{"formula": "PuPrRb₂O₆", "sg": "Fm3̄m", "xc": "HSE", "remark": "4f levels left out", "theoretical minimum vertical gap between the valence and conduction bands [eV]": 3.28}
{"formula": "HgNa₂OBr₂", "sg": "Cmcm", "xc": "HSE", "theoretical minimum vertical gap between the valence and conduction bands [eV]": 4.12, "theoretical band gap including spin-orbit coupling [eV]": 3.89, "theoretical E_g^dir (with SOC) [eV]": 4.05}
{"formula": "AcTlO₃", "sg": "P2₁/m", "xc": "HSE", "theoretical minimum vertical gap between the valence and conduction bands [eV]": 2.74, "theoretical band gap including spin-orbit coupling [eV]": 2.39, "theoretical E_g^dir (with SOC) [eV]": 2.73}
{"formula": "SnSe", "sg": "I4/m", "xc": "HSE", "theoretical minimum vertical gap between the valence and conduction bands [eV]": 1.71, "theoretical band gap including spin-orbit coupling [eV]": 1.29, "theoretical E_g^dir (with SOC) [eV]": 1.57, "experiment": "SnSe (orthorhombic distorted rocksalt): band gap = 0.9 eV; SnSe (orthorhombic, Pnma): smallest direct gap = 1.2 eV (300 K)"}
{"formula": "Bi2CuVO7", "sg": "P-1", "xc": "HSE", "theoretical minimum vertical gap between the valence and conduction bands [eV]": 1.08, "theoretical band gap including spin-orbit coupling [eV]": 0.70, "theoretical E_g^dir (with SOC) [eV]": 1.02}
{"formula": "Ga₄HgSb₄Te", "sg": "R3m", "xc": "r²SCAN+rVV10", "theoretical minimum vertical gap between the valence and conduction bands [eV]": 0.21, "theoretical band gap including spin-orbit coupling [eV]": 0.00}
{"formula": "BeNa₂RbF₆", "sg": "C2/c", "xc": "HSE", "theoretical minimum vertical gap between the valence and conduction bands [eV]": 3.60}
{"formula": "MoCa₃O₆", "sg": "R3̄", "xc": "HSE", "theoretical minimum vertical gap between the valence and conduction bands [eV]": 4.02, "theoretical band gap including spin-orbit coupling [eV]": 4.01}
{"formula": "C₈H₄ClNO₂", "sg": "Pna2₁", "xc": "HSE", "theoretical minimum vertical gap between the valence and conduction bands [eV]": 2.63, "theoretical band gap including spin-orbit coupling [eV]": 2.63}
{"formula": "IrNiSrO₆", "sg": "P312", "xc": "HSE", "theoretical minimum vertical gap between the valence and conduction bands [eV]": 1.90}
{"formula": "GeOCl₂", "sg": "Pnna", "xc": "HSE", "theoretical minimum vertical gap between the valence and conduction bands [eV]": 5.62, "theoretical band gap including spin-orbit coupling [eV]": 5.61}
{"formula": "HoLiS₂", "sg": "R3̄m", "xc": "GW (G₀W₀@r²SCAN)", "remark": "4f levels left out", "theoretical minimum vertical gap between the valence and conduction bands [eV]": 4.71, "VBM quasiparticle weight Z": 0.78, "quasiparticle weight at the conduction band minimum": 0.81}
{"formula": "gillespite I (FeBaSi₄O₁₀)", "xc": "HSE", "theoretical minimum vertical gap between the valence and conduction bands [eV]": 4.47}
{"formula": "C12H18ClNO2", "sg": "P21", "xc": "HSE", "theoretical minimum vertical gap between the valence and conduction bands [eV]": 5.35, "theoretical band gap including spin-orbit coupling [eV]": 5.18}
{"formula": "GdK₃Br₆", "sg": "C2", "xc": "HSE", "theoretical minimum vertical gap between the valence and conduction bands [eV]": 5.61}
{"formula": "C₁₇H₁₀ClF₄N₃", "sg": "P1̄", "xc": "HSE", "theoretical minimum vertical gap between the valence and conduction bands [eV]": 3.88, "theoretical band gap including spin-orbit coupling [eV]": 3.86}
{"formula": "MoHf₃Ca₃N₈", "sg": "R3̄m", "xc": "r²SCAN", "theoretical minimum vertical gap between the valence and conduction bands [eV]": 0.54, "theoretical band gap including spin-orbit coupling [eV]": 0.50}
{"formula": "AlKRb₂H₆", "sg": "Fm3̄m", "xc": "HSE", "theoretical minimum vertical gap between the valence and conduction bands [eV]": 4.37, "theoretical band gap including spin-orbit coupling [eV]": 3.98}
{"formula": "Rb₃PuO₄(OH)₂·H₂O", "sg": "P2₁/c", "xc": "HSE", "theoretical minimum vertical gap between the valence and conduction bands [eV]": 3.86}
{"formula": "Cr₂CdSe₃S", "sg": "Imm2", "xc": "r²SCAN", "theoretical minimum vertical gap between the valence and conduction bands [eV]": 1.11}
{"formula": "AlInBeS₄", "sg": "I4̄", "xc": "r²SCAN", "theoretical minimum vertical gap between the valence and conduction bands [eV]": 2.85}
{"formula": "BeCuAsO₄", "sg": "I4̄", "xc": "HSE", "theoretical minimum vertical gap between the valence and conduction bands [eV]": 2.58, "theoretical band gap including spin-orbit coupling [eV]": 2.20}
{"formula": "K₃FeP₂O₈", "sg": "P3̄m1", "xc": "HSE", "theoretical minimum vertical gap between the valence and conduction bands [eV]": 3.21}
{"formula": "USeI", "sg": "Pmmn", "xc": "HSE", "theoretical minimum vertical gap between the valence and conduction bands [eV]": 1.63}
{"formula": "BaAsSe₂F", "sg": "P1̄", "xc": "r²SCAN+rVV10", "theoretical minimum vertical gap between the valence and conduction bands [eV]": 1.72}
{"formula": "inverse spinel Zn2SnO4", "sg": "Imma", "xc": "GW (G₀W₀@r²SCAN)", "theoretical minimum vertical gap between the valence and conduction bands [eV]": 3.26, "VBM quasiparticle weight Z": 0.77, "quasiparticle weight at the conduction band minimum": 0.83, "theoretical band gap including spin-orbit coupling [eV]": 3.23, "theoretical E_g^dir (with SOC) [eV]": 3.26}
{"formula": "Sr₅P₃F", "sg": "P6₃/mcm", "xc": "HSE", "theoretical minimum vertical gap between the valence and conduction bands [eV]": 1.51, "theoretical band gap including spin-orbit coupling [eV]": 1.51}
{"formula": "RhInSr₂O₆", "sg": "P2₁/c", "xc": "HSE", "theoretical minimum vertical gap between the valence and conduction bands [eV]": 1.51}
{"formula": "AgFeS₂O₈", "sg": "C2/m", "xc": "HSE", "theoretical minimum vertical gap between the valence and conduction bands [eV]": 2.59}
{"formula": "Rb₂GeCl₅F", "sg": "I4mm", "xc": "HSE", "theoretical minimum vertical gap between the valence and conduction bands [eV]": 3.77, "theoretical band gap including spin-orbit coupling [eV]": 3.77}
{"formula": "WYB₄", "sg": "Pbam", "xc": "GW (G₀W₀@HSE06)", "theoretical minimum vertical gap between the valence and conduction bands [eV]": 0.59, "VBM quasiparticle weight Z": 0.78, "quasiparticle weight at the conduction band minimum": 0.79, "theoretical band gap including spin-orbit coupling [eV]": 0.46, "theoretical E_g^dir (with SOC) [eV]": 0.60}
{"formula": "Ag2MnPdCl6", "sg": "R3", "xc": "HSE", "theoretical minimum vertical gap between the valence and conduction bands [eV]": 2.34}